First-principles data

- TiN(111), with a full layer of O in the places of the next N, and H on one O in three, carrying the product of O-H* + MoO2Cl2 → O-MoO2Cl* + HCl, reaction MoO2Cl* + H2 → (MoO2Cl·H2)* (with its H-H bond parted), 0.93 nm² cell: optB88-vdW//r²SCAN+rVV10 (remark: not checked against measurements; other bonds change too) transition-state energy (relative to the separated reactants) 2.13 eV, largest barrier from a minimum on the path itself 1.96 eV, reaction energy (from the separated reactants to the adsorbed products, with the surface annealed) -1.10 eV
- amorphous SiO2 with 4.1 OH/nm², HfCl4 adsorbed on a full inhibitor layer of pivalic acid (bound by tBuCOOH + OH* → C5H9O2* + H2O; 2.8 per nm²), less one molecule per cell,, 1.45 nm² cell: transition-state theory on rev-vdW-DF2//r²SCAN+rVV10 (remark: not checked against measurements; one patch of a glass that a learned potential made; the slab has a lower form; with estimated vibrations) Arrhenius activation energy of molecular desorption (250 °C) 0.96 eV, log10 of the rate constant of molecular desorption in s⁻¹ (150 °C) 6.0, log10 of the rate constant of molecular desorption in s⁻¹ (250 °C) 8.2, log10 of the rate constant of molecular desorption in s⁻¹ (350 °C) 9.7
- bare Ru(0001), reaction CoCp(CO)2 → Co(C5H5)(CO)* + CO* (CoCp(CO)2 = dicarbonyl(cyclopentadienyl)cobalt) at a full inhibitor layer of butanethiol (bound by BuSH → C4H9S* + ½ H2; 5.7 per nm²), less one molecule per cell,, 1.57 nm² cell, gas at 10 Pa: transition-state theory on rev-vdW-DF2//r²SCAN+rVV10 (remark: not checked against measurements; from a constrained structure, not a true saddle; its electronic state is in doubt; the inhibitors move aside, over an unknown barrier; the top may be a constrained point on the way into the layer; with estimated vibrations) log10 of the rate constant of the reaction from the adsorbed state in s⁻¹ (250 °C) -1.4
- Si-I, (Zn_Si + Cu_i) complex, charge 0, spin 1/2, about Cs symmetry, nucleus: Si with 3 Si at 2.34 to 2.36 Å, 1 Zn at 2.42 Å and 1 Cu at 2.64 Å, 3.93 Å from the atom with the most spin: HSE (remark: rough, as it's sensitive to the k-mesh; the isotropic part lacks core polarization) principal ²⁹Si hyperfine value (smallest in size) 9.13 MHz, principal ²⁹Si hyperfine value (middle in size) 11.3 MHz, principal ²⁹Si hyperfine value (largest in size) 12.2 MHz
- GaCl2(H2O)-PH2 + Br2 reaction in water (Ga–P bond oxidation, cluster model of GaP), 3 further explicit waters, etchant at 1 mol/L, multistep oxidation: ωB97M-V/C-PCM//B3LYP-D4 (remark: this method missed its lab check; in ωB97M-V/SMD it lies below a neighboring minimum, so is no barrier from that side; includes the metal's uptake of water; the metal may hold too few waters) Gibbs energy of the second transition state relative to the separated reactants (Ga-P breaks, 25 °C) -149.8 kJ/mol
- product complex of the gas-phase reaction WF6 + Si(OOH)(OSiH3)3 → W(OOSi(OSiH3)3)F5 + HF, singlet; second reactant: a molecular model of a hydroperoxide; surface modeled: silica: ωB97X-D3(BJ) H-F distance (bond that the reaction forms) 0.94 Å, H-F Mayer bond order (bond that the reaction forms) 0.94
- aqueous conversion of [Co(C2H3O2)2(H2O)4] (octahedral, quartet, ligand bound by 2 carboxyl O) to [Co(C2H3O2)2(H2O)3] (octahedral, quartet, ligand bound by 3 carboxyl O), balanced by liquid water; ligand, in any protonation state: acetate: ωB97M-V/SMD//B3LYP-D4 with no outer waters (remark: not checked against measurements) standard Gibbs energy change at 25 °C -5.1 kJ/mol
- α-Al2O3, V_Al defect, charge 0, spin 3/2, about C3 symmetry, nucleus: Al with 6 O at 1.86 to 1.97 Å, 3.0 Å from the atom with the most spin, mean of 3 alike: HSE (remark: the ground state is unsure; the isotropic part lacks core polarization) isotropic ²⁷Al hyperfine coupling a -1.06 MHz, axial ²⁷Al hyperfine coupling b (A∥ = a + 2b) 0.29 MHz
- gas-phase electron-impact dissociative ionization e + TeS2 → TeS⁺ + S + 2e: PBE0-D3(BJ)//ωB97X-D3(BJ) (remark: not checked against measurements) thermochemical threshold energy at 0 K 11.34 eV
- amorphous In-Zn oxide (In:Zn = 1:3), O atom (bonded to 1 In and 3 Zn at 1.96 to 2.12 Å), defect-free, quenched sample 1: LAK on r²SCAN geometries (remark: such values missed their lab check; a learned potential made the glass) quadrupole coupling C_Q of ¹⁷O 1.06 MHz
- amorphous HfO2 with 6.7 OH/nm², reaction HfCpCl3 → Hf(C5H5)Cl2* + Cl* (HfCpCl3 = trichloro(cyclopentadienyl)hafnium), 1.19 nm² cell: r²SCAN+rVV10 (remark: not checked against measurements; one patch of a glass that a learned potential made) reaction energy (from the separated reactants to the adsorbed products) -2.12 eV
- Al at the Σ3 (112)[1-10] symmetric tilt grain boundary in fcc Ir, substituting for Ir, 2.76 solute atoms per nm²: r²SCAN shortest Al-Ir distance 2.60 Å, Bader charge of the Al solute 2.30 e, expansion normal to the boundary, relative to the clean one -0.03 Å